Computed values

With r2SCAN+rVV10, we obtain for an unsaturated bond on a Ga atom bonded to three As atoms, close to the interface of HfO2 on GaAs(110) (1.0 Å into the GaAs from interface 2, the lower (110) face of GaAs against HfO2, total charge 0, reaction: Ga• + NH3 → Ga-NH2 + H) (remark: one path at one site in one model; the released atom ends up bonded, not free; not checked against measurements) an energy of the transition state relative to the neutral dangling bond alone and NH3 in the gas of 0.70 eV and an energy of the final state relative to the neutral dangling bond alone and NH3 in the gas of -0.24 eV.